Calculated properties

At the DFT-PBE level, Hf3Fe4Si4 [Immm] (no spin) shows a heat of formation of -0.66 eV/atom. At the r2SCAN+U level, Co3V2O8 [C2/m] shows a heat of formation of -1.85 eV/atom. According to r2SCAN+rVV10, CdI2-type manganese dioxide has a heat of formation of -1.99 eV/atom. Measurements on MnO2 (pyrolusite, β, P42/mnm) find a formation enthalpy of -520.03 kJ/mol, or -1.7966 eV/atom. At the r2SCAN+rVV10 level, MnRhPt2 [P4/mmm] shows a heat of formation of -0.44 eV/atom. At the DFT (r2SCAN) level, tetragonal Nb4CoP [#124] shows a heat of formation of -0.45 eV/atom. According to r2SCAN+rVV10, tetragonal BaCuTeF [#129] has a heat of formation of -2.16 eV/atom. At the r2SCAN+U+rVV10 level, K3Cr4F12 [R-3m] shows a heat of formation of -2.84 eV/atom. At the DFT (r2SCAN) level, Mn5Sb2O12 [R-3] shows a heat of formation of -1.85 eV/atom. At the r2SCAN+rVV10 level, KH2F3 [P3121] shows a heat of formation of -2.19 eV/atom. In experiments on KH2F3 (phase not stated), the formation enthalpy is -296.7 kcal/mol (298 K). According to r2SCANh, rhombohedral KRuO3 [#148] has a heat of formation of -1.39 eV/atom. According to DFT (r2SCAN), tetragonal BeV2N4 [#82] (spin polarisation off) has a heat of formation of -0.77 eV/atom. At the r2SCAN+rVV10 level, TaI5 [C2/m] shows a heat of formation of -0.53 eV/atom. As measured, TaI5 (phase not stated) has a formation enthalpy of -79.7 kcal/mol, or -0.576 eV/atom (298 K). According to r2SCAN+rVV10, tetragonal RbAgHgTe2 [#119] has a heat of formation of -0.52 eV/atom. At the PBE+U level, monoclinic Ba2FeRuO6 [#12] shows a heat of formation of -2.20 eV/atom. At the DFT-PBE level, PrRu4Si2 [Cmmm] (no spin) shows a heat of formation of 0.13 eV/atom. At the r2SCAN+rVV10 level, AgPbSeF [Cmme] shows a heat of formation of -1.16 eV/atom. At the DFT-PBE level, monoclinic Rb2Hg2PdBr8 [#12] shows a heat of formation of -0.87 eV/atom. At the r2SCAN0 level, cubic CsBaCl3 [#221] shows a heat of formation of -2.63 eV/atom. According to DFT (r2SCAN), trigonal Au3Cd3Sn7 [#156] has a heat of formation of -0.09 eV/atom. At the DFT (r2SCAN) level, tetragonal Ca3La2Os [#123] shows a heat of formation of 0.00 eV/atom. At the r2SCAN+U+rVV10 level, VCl2 [Fd-3m] shows a heat of formation of -1.62 eV/atom. As measured, VCl2 (CdI2 type, P-3m1) has a formation enthalpy of -110 kcal/mol (298 K). At the HSEsol level, Na2SnTe2 [P-3m1] shows a heat of formation of -0.66 eV/atom. At the DFT (r2SCAN) level, K4Ac7Cl25 [P21/m] shows a heat of formation of -2.76 eV/atom. According to r2SCAN+rVV10, tetragonal Bi3O3SF [#129] has a heat of formation of -1.45 eV/atom.